DFT results

At the r2SCAN meta-GGA level, SbMnSe3 in C2/m (remark: doubtful: it includes the strain energy of another functional's geometry) shows a formation energy of -0.37 eV atom⁻¹.

According to DFT-LDA, an atomically thin sheet of PbZrBr6 has a computed smallest valence-to-conduction band gap at the same k-point of 2.608 eV.

According to PBE+D4, YbC6 in P6_3/mmc (under biaxial strain of -0.75% in the (0001) plane) (remark: 4f levels left out) has a computed electronic band gap of 0.00 eV. In experiments on unstrained YbC6 (P63/mmc), the band gap is 0 eV (a metal, no gap).

According to GFN1-xTB (tight binding), 2H-WSe2 in P63/mmc (-3% uniaxial strain along [0001]) has a computed electronic band gap of 0.98 eV. Measurements on unstrained WSe2 (P63/mmc) find a band gap of 1.2 eV (indirect).

According to SevenNet-l3i5 (machine-learned potential), TlBiSe2 in R-3m (+2% biaxial strain in the (0001) plane) (remark: without LO-TO splitting) has a highest phonon wavenumber at q = 0 (without LO–TO splitting) of 133 cm-1.

According to DFT (PBEsol), ordered YIn0.5Ga0.5O3 in P-6m2 (-1% uniaxial deformation along [1-100]) has a cell parameter a of 3.566 Å, a lattice constant c of 11.85 Å, a calculated density of 5.793 g/cm3, a ⟨d_NN⟩ of 2.056 Å, a shortest Y nearest-neighbour distance of 2.266 Å and a d_max from Y to its first coordination shell of 2.296 Å.

According to LDA (VWN), an atomically thin sheet of MoPtS4 has an electronic density of states near the Fermi level (within about 0.2 eV) of 0.526 states/eV per atom.

According to WC, an atomically thin sheet of Nb2GeO2 has a computed electronic band gap of 0.00 eV.

According to DFT-LDA, LaYNi2O6 in P4/mmm (remark: doubtful: it includes the strain energy of another functional's geometry) has a formation energy of -2.48 eV atom⁻¹.

According to DFT (PBEsol), Y2Se2Te in I-4m2 (under an applied pressure of 6 GPa) has a cell parameter a of 4.148 Å, a lattice constant c of 17.28 Å, a calculated density of 5.176 g/cm3, a ⟨d_NN⟩ of 2.703 Å, a shortest Se nearest-neighbour distance of 2.621 Å and a d_max from Se to its first coordination shell of 2.718 Å.

At the DFT (PBE) level, monoclinic caustic soda (remark: doubtful) shows an orientationally averaged effective hole mass (harmonic average) of 1.401 m_0.

According to DFT-LDA, ordered Ta0.5Nb0.5Sb in Imm2 has a volume of 20.4 A^3/atom.

At the DFT (PBEsol) level, Ba3Al2TiO8 in Cm (remark: doubtful) shows a m_e* of 3.78 m_0.

According to WC, an atomically thin sheet of boron antimonide (BSb) has a computed smallest valence-to-conduction band gap at the same k-point of 0.343 eV.

According to DFT-LDA, Al3As2Sb in I-4m2 has a lowest Γ-point phonon frequency excluding acoustic modes (imaginary reported as negative) of 71.76 cm-1.

At the SevenNet-l3i5 (machine-learned potential) level, HfTaCSn in P3m1 (remark: without LO-TO splitting) shows a highest phonon wavenumber at q = 0 (without LO–TO splitting) of 698 cm-1.